Q: What does r2SCAN give for the (100) facet of CuNb2O6 (copper niobate) in P-1 (7.3 Å film) (remark: not the ground state)?
A: The electron affinity (EA) is 5.29 eV.

Q: What does r2SCAN give for SrAu3Sn3 in Pmmn?
A: The cell length a is 4.677 angstrom, the cell length b is 7.577 angstrom and the lattice parameter c is 9.538 angstrom.

Task: estimate the r²SCAN-L result for Au3Cu7 in C2/m.
Answer: calculated energy band gap 0.00 eV

Task: estimate the PBEsol result for a slab cut parallel to the (100) plane of LaSnO (about 10 Å thick (on the ordered crystal's own axes), with Lu for the outermost La).
Answer: mean nearest-neighbour (NN) spacing 2.465 angstrom, thickness excluding van der Waals radii 7.957 angstrom and first-neighbor distance from a substitutional site to the film's host atoms 2.079 angstrom